r2SCAN with HSE06 band edges run on La2Zn2O5 [Pnma], Zr on La's site finished: transition level above valence band (+1/-1) = 2.78 eV, transition level below conduction band (+1/-1) = 0.62 eV
HSE run on BaAl4O7 [Pnma], N substituting for O (NO), 8d site (0.19, 0.53, 0.15) finished: transition level above valence band (+3/+2) = 0.53 eV, transition level below conduction band (+3/+2) = 5.50 eV, transition level above valence band (0/-1) = 2.38 eV, transition level below conduction band (0/-1) = 3.65 eV
r2SCAN with HSE06 band edges run on Na4CdU3N8 [R-3m], Na vacancy (VNa), at (0.5, 0, 0) on a 9e lattice site finished: transition level above valence band (+3/+2) = 0.04 eV, transition level below conduction band (+3/+2) = 2.24 eV
DD-RSH-CAM run on ScInO3 [R-3], interstitial H (H_{i}) finished: transition level above valence band (+1/-1) = 5.06 eV, transition level below conduction band (+1/-1) = 0.86 eV
r2SCAN with HSE06 band edges run on NASICON-type RbSn2(PO4)3, Sn vacancy (VSn), 6c site (0, 0, 0.34) finished: transition level above valence band (-3/-4) = 4.50 eV, transition level below conduction band (-3/-4) = 1.20 eV
r2SCAN with HSE06 band edges run on AgI3O8 [Pnc2], Li on Ag's site, site 2a at 0 0 0 finished: transition level above valence band (0/-2) = 2.16 eV, transition level below conduction band (0/-2) = 1.57 eV
HSE run on X2-Y2SiO5 [C2/c], As on Si's site finished: transition level above valence band (+1/-1) = 4.18 eV, transition level below conduction band (+1/-1) = 2.32 eV, transition level above valence band (-1/-3) = 5.35 eV, transition level below conduction band (-1/-3) = 1.15 eV
r2SCAN with HSE06 band edges run on Nb2O5 [P1], S substituting for O (SO), on the 1a site, fractional coordinates 0.62, 0.4, 0.85 (remark: further charges may be stable) finished: transition level above valence band (+4/+2) = 1.72 eV, transition level below conduction band (+4/+2) = 1.33 eV